With PET-OMat-S (machine-learned potential), we obtain for LaCo2PbSi (I4mm) a volume of 19.2 Å³/atom.